Simulation summary

When interstitial H near the monoclinic ZrO2(001)/amorphous SiO2 interface (depth of 1.5 Å in amorphous SiO2 from interface 1, 1 O neighbor(s) in charge state +1, 1 Si neighbor(s) in charge state -1) is calculated with HSE06 (remark: one site in one model; shallow levels aren't counted; includes a wider rearrangement of the stack; its depth differs with its charge), the favoured charge state with the Fermi level at the valence band edge of monoclinic ZrO2 is 1 e and the lowest-formation-energy charge state for EF at the conduction band edge of m-ZrO2 is -1 e.